Simulation summary

Crystal  Symmetry  Case  Theory  Remark  Result
cubic ordered In0.75Ga0.25As  P-43m  +0.8% uniaxial strain along [111]  PBE+D3  -  total energy per atom referenced to zero strain 0.358 meV/atom; tension-positive uniaxial stress 0.687 GPa
tetragonal KLaTi2O6  P4/mmm  -2% biaxial strain in the (001) plane  LDA  -  total energy per atom referenced to zero strain 12.76 meV/atom; avg. in-plane stress (+ = tension) -8.878 GPa
CuCl2  -  freestanding sheet, +1% biaxial strain in its plane  GGA-PBEsol  doubtful  total energy per atom referenced to zero strain 0.869 meV/atom; average in-plane stress σ_2D (+ tensile, − compressive) 0.368 N/m
rhombohedral ordered CdS0.5Se0.5  R3m  +1.8% shear strain between [11-20] and [0001]  vdW-DF2  -  total energy per atom referenced to zero strain 0.336 meV/atom; shear stress σ_s 0.195 GPa
In3GaN4  P3m1  +1.5% biaxial strain in the (0001) plane, other dimensions held  GGA-PBEsol  -  total energy per atom referenced to zero strain 6.159 meV/atom; avg. in-plane stress (+ = tension) 4.617 GPa
cubic Si5C3  P-43m  +3% biaxial strain in the (001) plane  GGA-PBEsol  -  total energy per atom referenced to zero strain 20.29 meV/atom; avg. in-plane stress (+ = tension) 8.441 GPa
rhombohedral CoCuAl2  R3m  +3% biaxial strain in the (10-10) plane  MACE-MPA-0 (machine-learned potential)  -  total energy per atom referenced to zero strain 12.05 meV/atom; avg. in-plane stress (+ = tension) 4.518 GPa
Fe6CoPt  P4/mmm  -3% uniaxial strain along [110], other dimensions held  MACE-MPA-0 (machine-learned potential)  -  total energy per atom referenced to zero strain 9.800 meV/atom; tension-positive uniaxial stress -8.690 GPa
trigonal Al3AsSb2  P3m1  +1.5% biaxial strain in the (11-20) plane  LDA (VWN)  doubtful: it includes the strain energy of another functional's geometry  total energy per atom referenced to zero strain 16.31 meV/atom
rhombohedral CrFeO3  R3c  +2% biaxial strain in the (0001) plane  GGA-PBE  doubtful  total energy per atom referenced to zero strain 7.832 meV/atom
Bi2Te2Se  -  freestanding sheet, +0.8% biaxial strain in its plane  MACE-MPA-0 (machine-learned potential)  -  total energy per atom referenced to zero strain 0.901 meV/atom; average in-plane stress σ_2D (+ tensile, − compressive) 0.537 N/m
cubic K2NaAlF6  Fm-3m  +3% biaxial strain in the (110) plane  GGA-PBEsol  -  total energy per atom referenced to zero strain 5.556 meV/atom; avg. in-plane stress (+ = tension) 2.494 GPa
tetragonal ordered TiTa0.5Nb0.5Ru2  P4/mmm  +1% uniaxial strain along [110]  GGA-PBE  -  total energy per atom referenced to zero strain 0.663 meV/atom; tension-positive uniaxial stress 1.312 GPa
vacancy-ordered double perovskite Cs2TeCl6  Fm-3m  -1% biaxial strain in the (001) plane  GGA-PBEsol  -  total energy per atom referenced to zero strain 0.541 meV/atom; avg. in-plane stress (+ = tension) -0.208 GPa
cubic Rb2SiF6  Fm-3m  +1% uniaxial strain along [001]  PET-OMAD-S (machine-learned potential)  -  total energy per atom referenced to zero strain 0.109 meV/atom; tension-positive uniaxial stress 0.214 GPa
cubic Si7C  P-43m  +3.6% shear strain between [110] and [001]  Tersoff (force field)  -  total energy per atom referenced to zero strain 5.367 meV/atom; shear stress σ_s 2.777 GPa